First-principles data

bare, unpassivated (111) Cu2O, surface Cu atom (bonded to O, and to Zn of the adsorbate; 1.2 Å below the adsorbate-free surface's top heavy atom) beside reacted ZnEt2 (split into C2H5Zn (on Cu and O) and C2H5O (with O from the slab, with no bond to the surface)), surface coverage 0.81 nm⁻² by PBEsol ΔSCF on r²SCAN+rVV10 geometries (remark: its lab check passed, but had no case like this; another termination may be more stable; the surface is metastable, as it has a lower form; includes a rearrangement of the slab; its calibration, in a metal, may not carry over; other products may be lower; less sure for a transition metal in a compound) -> core-level Cu 2p3/2 binding energy (from the vacuum level of the adsorbate-free surface, calibrated to one measured line) 937.85 eV
clean Cu(111), surface Cu atom (bonded to 9 Cu, and to Cl and W of the adsorbate; 0.1 Å above the adsorbate-free surface's top heavy atom; one of 2 alike) beside intact adsorbed WCl5, surface coverage 1.14 nm⁻² by r²SCAN ΔSCF on r²SCAN+rVV10 geometries (remark: its lab check passed, but had no case like this; may be in another magnetic state) -> core-level Cu 2p3/2 binding energy (from the Fermi level, calibrated to one measured line) 932.04 eV, core-level Cu 2p3/2 binding-energy shift (relative to the substrate's own line) -0.76 eV, initial-state part of the Cu 2p3/2 shift (relative to the substrate's own line) 0.10 eV, final-state (screening) part of the Cu 2p3/2 shift (relative to the substrate's own line) -0.86 eV